Simulation summary

Calculations on ScMo5 (Cmmm) with DFT (r2SCAN) (remark: without LO-TO splitting) yield a top zone-centre optical mode of 286 cm-1.

Calculations on CuHgAs (P63mc) with DFT (r2SCAN) (remark: without LO-TO splitting) yield a top zone-centre optical mode of 198 cm-1.